DFT results

According to G0W0@r2SCAN (with r2SCAN's spin-orbit coupling added), W2SiSe2S4 (P-3m1, no. 164) has a calculated minimum direct band gap (G0W0+SOC) of 1.77 eV and a calculated energy of the minimum direct gap above Eg in G₀W₀ with SO coupling of 0.41 eV.
At the r²SCAN level, Cs8Pt (110) (I4/m, no. 87) shows a γ_surf of 0.08 J/m2.
At the r2SCAN+rVV10 level, the (001) surface of KMg2BiSe (P21/c) shows a γ_surf of 0.51 J/m2.
At the r2SCAN+rVV10 level, Cs2MgGeTe4 (Fddd, no. 70) shows a r2SCAN-BTE phonon thermal conductivity at 300 K, maximised over all directions of 0.64 W/(m K).
According to r²SCAN, the (0001) surface of Al6WO12 (R-3) has an ionization potential of 7.14 eV.
According to GGA-PBEsol, Ta5VRe4 (P4/mmm, no. 123) has a shear modulus of 136 GPa and a Young's modulus of 352 GPa.
According to HSE, lutetium titanate (Lu2Ti2O7) (C2/m, no. 12) has a calculated min. direct gap of 5.65 eV, a calculated Eg (with SOC) of 5.60 eV, a density ρ of 5.92 g/cm^3 and an energy above the convex hull of competing phases of -15 meV atom⁻¹. Measurements on Lu2Ti2O7 (Fd-3m) find a density of 7290 kg/m³.
At the r²SCAN level, SbAs3O6 (120) (P21, no. 4) (remark: may be polar) shows a γ_surf of 0.48 J/m2.
According to r²SCAN, K6MgBr6Cl2 (Fm-3m, no. 225) has a calculated min. direct gap of 5.04 eV.
According to anisotropic Eliashberg theory in r2SCAN, fluorite-type nickel disilicide (spin-orbit: if heavy) has an anisotropic Migdal–Eliashberg critical temperature Tc (r²SCAN, SOC-corrected where applicable) of 0.0 K.
According to r²SCAN, ZnAl5Si (R3m, no. 160) has a formation energy of 0.10 eV per atom.
According to r²SCAN, LiMgMn2GeAs (Pmma) has a cell volume per atom of 17.5 Å3/atom.
According to r²SCAN, MgHgO2 (R-3m, no. 166) has a density ρ of 8.00 g/cm^3 and a cohesive energy (E_coh) of 3.65 eV per atom.
According to r²SCAN, Sc6ZrN7 (R-3m) has a density ρ of 4.75 g/cm^3, an energy above the convex hull of competing phases of 17 meV atom⁻¹, a cohesive energy (E_coh) of 6.69 eV per atom and a density of states at the Fermi level of 0.11 per eV per atom.
At the r2SCAN+rVV10 level, KLaCd2Te4 (P-3m1, no. 164) shows a density ρ of 5.17 g/cm^3 and a cohesive energy (E_coh) of 3.31 eV per atom.
At the r²SCAN level, YMoN2 (Pnma) shows a density ρ of 7.36 g/cm^3, an energy above the convex hull of competing phases of -57 meV atom⁻¹, a cohesive energy (E_coh) of 6.14 eV per atom and a density of states at the Fermi level of 0.08 per eV per atom.